Computed values

formula & symmetry & functional & result \\
\hline
monoclinic AgAu₂Ni & Cm & GGA-PBEsol & mean Au–neighbor distance (12 nearest neighbors) 2.796 angstrom; mean Ni–neighbor distance (12 nearest neighbors) 2.776 angstrom \\
PdAu3 & Imm2 & GGA-PBEsol & mean Au–neighbor distance (12 nearest neighbors) 2.850 angstrom \\